Computed values

We ran r2SCAN+rVV10//rev-vdW-DF2 on SiI3OH(ads) → SiI3(ads) + OH(ads) on hexagonal MoSi2(10-11) (Si termination) (remark: not checked against measurements; the surface itself rearranges; an adsorbate has partly split) and found that its reaction energy (each species adsorbed separately) is -1.25 eV.
We ran GGA-PBEsol on W5Si3 (space group I4/mcm) (W5Si3-type, (110)[001] shear, other stress components relaxed) and found that its true shear stress (at 1.4% shear strain) is 1.54 GPa, its true shear stress (at 3.5% shear strain) is 3.84 GPa, its true shear stress (at 7% shear strain) is 7.47 GPa, its true shear stress (at 10.5% shear strain) is 10.6 GPa, its true shear stress (at 14% shear strain) is 12.9 GPa and its true shear stress (at 17.5% shear strain) is 13.6 GPa.
When Zr incorporated on the Si sublattice next to the H interstitial in quartz (SiO2) (space group P3221) (global-minimum configuration found for each charge state) is calculated with HSE06 hybrid DFT (remark: not checked against measurements), the lowest principal value of the elastic dipole (positive if it expands the crystal) (charge +1, Fermi level at the valence band top) is -1.1 eV, the middle principal value of the elastic dipole (positive if it expands the crystal) (charge +1, Fermi level at the valence band top) is 4.1 eV and the highest principal value of the elastic dipole (positive if it expands the crystal) (charge +1, Fermi level at the valence band top) is 8.6 eV.
We ran a mean-field microkinetic model on optB88-vdW//rev-vdW-DF2 (worse than guessing on published processes) on thermal ALD of Cu on Cu(111) from [Cu(Me-amd)]2, then NH3, then H2 (doses: 10 Pa for 2 s then 100 Pa for 10 s then 100 Pa for 10 s, with 5 s purges, Me-amd: N,N'-dimethylacetamidinate) (remark: this model missed its lab check; the precursor already loosens a ligand as it lands; the model has no sink for the precursor's carbon, so any that stays limits growth; unlimited, CVD-like growth from an endless supply of gas) and found that its net Cu growth per cycle (100 °C) is 0.35 atoms/nm², its net Cu growth per cycle (200 °C) is 34 atoms/nm², its net Cu growth per cycle (300 °C) is 5900 atoms/nm² and its net Cu growth per cycle (400 °C) is 170000 atoms/nm².
We ran ωB97X-D3(BJ) on gaseous Fe(CO)4(PF3)⁻ (doublet, anion of: tetracarbonyl(trifluorophosphine)iron) (remark: the ion is at best metastable) and found that its zero-point energy is 1.150 eV.
When Fe incorporated on the Al sublattice in wurtzite AlN (charge +1, spin 2, about C3v symmetry, nucleus: N with 1 Fe at 1.89 Å and 3 Al at 1.95 Å, 1.89 Å from the atom with the most spin) is calculated with DD-PBE0 on HSE06 geometries, the isotropic ¹⁴N hyperfine coupling a is 0.35 MHz, the axial ¹⁴N hyperfine coupling b (A∥ = a + 2b) is -3.63 MHz, the quadrupole coupling eQVzz/h of ¹⁴N is 4.04 MHz and the net spin on the atom (in its Voronoi cell) is -0.179 electrons.
When Sn incorporated on the Ga sublattice next to a Ga vacancy in cubic GaAs (charge -1, spin 1/2, about C1 symmetry, nucleus: As with 3 Ga at 2.42 to 2.45 Å, 3.66 Å from the atom with the most spin) is calculated with DD-PBE0 on HSE06 geometries (remark: probably depends on the cell's size; sensitive to the k-mesh), the quadrupole coupling eQVzz/h of ⁷⁵As is -47.8 MHz and the net spin on the atom (in its Voronoi cell) is 0.046 electrons.
When an O atom (bonded to 4 In at 2.11 to 2.27 Å) in amorphous indium-zinc oxide (2:1 In:Zn) (quenched, defect-free, sample ID 6) is calculated with r2SCAN with semicore states (remark: such values missed their lab check; a learned potential made the glass), the quadrupole coupling C_Q of ¹⁷O is 0.78 MHz.